First-principles data

According to PET-OMat-S (machine-learned potential), rhombohedral Nb$_{2}$C (R$\bar{3}$m, #166) has a lowest zone-center optical phonon frequency (negative if imaginary) of 172.2 1/cm. At the PBEsol level, tetragonal In$_{2}$SbAs (P$\bar{4}$m2, #115) shows a lowest zone-center optical phonon frequency (negative if imaginary) of 41.11 1/cm. According to GFN1-xTB (tight binding), cubic InN (F$\bar{4}$3m, #216) (under uniaxial strain of +3% in the [110] direction, other dimensions fixed) has a lowest zone-center optical phonon frequency (negative if imaginary) of 406.9 1/cm. According to SevenNet-0 (machine-learned potential), orthorhombic W$_{3}$VSi$_{5}$ (Imm2, #44) has a lowest zone-center optical phonon frequency (negative if imaginary) of 57.71 1/cm. At the PBE+D3 level, Heusler AuCuZn$_{2}$ (Fm$\bar{3}$m, #225) shows a lowest zone-center optical phonon frequency (negative if imaginary) of 105.0 1/cm. According to PBEsol, tetragonal In$_{2}$PAs (P$\bar{4}$m2, #115) has a lowest zone-center optical phonon frequency (negative if imaginary) of 55.55 1/cm. At the PET-OMat-S (machine-learned potential) level, rhombohedral AuNiSn$_{2}$ (R3, #146) shows a lowest zone-center optical phonon frequency (negative if imaginary) of 49.83 1/cm. At the PBE level, AgAl (P-6m2) shows a lowest zone-center optical phonon frequency (negative if imaginary) of 122.8 1/cm. According to PBEsol, B2 ScRu (Pm-3m) (+1.5% uniaxial strain along [110]) has a lowest zone-center optical phonon frequency (negative if imaginary) of 214.4 1/cm. According to PET-OMAD-S (machine-learned potential), hexagonal close-packed Al has a lowest zone-center optical phonon frequency (negative if imaginary) of 145.4 1/cm. According to PBE+D3(BJ), SiO2 (I4/mcm) has a lowest zone-center optical phonon frequency (negative if imaginary) of 189.3 1/cm. At the SevenNet-l3i5 (machine-learned potential) level, rhombohedral RbZn$_{2}$BO$_{3}$F$_{2}$ (R32, #155) shows a lowest zone-center optical phonon frequency (negative if imaginary) of 37.00 1/cm. At the LDA level, 1T-NiTe$_{2}$ (biaxial ε$_{∥}$ = +1.5%, (10$\bar{1}$0) plane) shows a lowest zone-center optical phonon frequency (negative if imaginary) of 83.05 1/cm. At the PBEsol level, tetragonal SnSi$_{7}$Ge$_{8}$ (P$\bar{4}$m2, #115) shows a lowest zone-center optical phonon frequency (negative if imaginary) of 42.84 1/cm. According to PBEsol, tetragonal TaGe$_{2}$ (I4/mmm, #139) (+3% [100] uniaxial strain) has a lowest zone-center optical phonon frequency (negative if imaginary) of 161.3 1/cm. According to PBEsol, a sheet of MoS2 has a lowest zone-center optical phonon frequency (negative if imaginary) of 285.7 1/cm. According to SevenNet-l3i5 (machine-learned potential), trigonal Pb$_{3}$HfZr$_{2}$O$_{9}$ (P3m1, #156) has a lowest zone-center optical phonon frequency (negative if imaginary) of 30.07 1/cm. According to PET-OMat-S (machine-learned potential), orthorhombic VNi$_{3}$Si$_{8}$ (Cmmm, #65) has a lowest zone-center optical phonon frequency (negative if imaginary) of -50.73 1/cm. At the PET-OMat-S (machine-learned potential) level, Al4P2AsSb (Pmm2) (-3% biaxial strain in the (010) plane, other dimensions held) shows a lowest zone-center optical phonon frequency (negative if imaginary) of 64.49 1/cm. According to rev-vdW-DF2, zinc-blende GaSb (F-43m) (-3% uniaxial strain along [111]) has a lowest zone-center optical phonon frequency (negative if imaginary) of 208.4 1/cm. At the MACE-MPA-0 (machine-learned potential) level, orthorhombic Ga$_{2}$B$_{3}$N$_{4}$As (Imm2, #44) (remark: doubtful: it relaxed to a cell whose proportions differ from the given one's by over 8%) shows a lowest zone-center optical phonon frequency (negative if imaginary) of 106.6 1/cm. At the LDA level, beta-NiAl (-2% [111] uniaxial strain) shows a lowest zone-center optical phonon frequency (negative if imaginary) of 314.0 1/cm. According to MACE-MPA-0 (machine-learned potential), rhombohedral Mg$_{3}$GaAlO$_{6}$ (R3m, #160) has a lowest zone-center optical phonon frequency (negative if imaginary) of 77.88 1/cm. At the PBE level, tetragonal Na$_{2}$Sn$_{2}$O$_{5}$ (P4/mmm, #123) shows a lowest zone-center optical phonon frequency (negative if imaginary) of -49.73 1/cm. According to SevenNet-0 (machine-learned potential), orthorhombic InGaPSb (Pmm2, #25) (at the lattice parameters of InGaAsSb) has a lowest zone-center optical phonon frequency (negative if imaginary) of 68.73 1/cm. According to PET-OMat-S (machine-learned potential), trigonal Ga$_{2}$AlPAs$_{2}$ (P3m1, #156) has a lowest zone-center optical phonon frequency (negative if imaginary) of 57.50 1/cm. At the PET-OMat-S (machine-learned potential) level, rhombohedral Ag$_{3}$Cu$_{3}$Al$_{2}$ (R$\bar{3}$m, #166) shows a lowest zone-center optical phonon frequency (negative if imaginary) of 43.74 1/cm. In experiments on MgCl2 (chloromagnesite), the refractive index is 1.675 (at 589 nm, anisotropic crystal). At the PBE level, MgCl2 (P42/mnm) shows a lowest zone-center optical phonon frequency (negative if imaginary) of 28.35 1/cm, an orientationally averaged electronic relative permittivity ε$_{r}$,∞ of 2.971, a zero-frequency electronic refractive index (directional average) of 1.724 and a signed birefringence (n$_{ε}$ − n$_{ω}$) of 0.009. According to PET-OMat-S (machine-learned potential), rhombohedral GeTe (biaxial ε$_{∥}$ = -1.5%, (0001) plane) has a lowest zone-center optical phonon frequency (negative if imaginary) of 111.1 1/cm. At the PBEsol level, w-BN (P63mc) (-3% biaxial strain in the (10-10) plane) shows a lowest zone-center optical phonon frequency (negative if imaginary) of 467.6 1/cm. According to rigid-ion Morse (force field), cubic BaSnO$_{3}$ (Pm$\bar{3}$m, #221) (+1% [111] uniaxial strain) has a lowest zone-center optical phonon frequency (negative if imaginary) of 135.4 1/cm. Experimentally, MgSO4 (Cmcm) has a refractive index of 1.56 (orthorhombic, at 589 nm, single value). At the PBEsol level, orthorhombic MgSO$_{4}$ (Cmcm, #63) shows a lowest zone-center optical phonon frequency (negative if imaginary) of 148.0 1/cm, an orientationally averaged electronic relative permittivity ε$_{r}$,∞ of 2.606 and a zero-frequency electronic refractive index (directional average) of 1.614.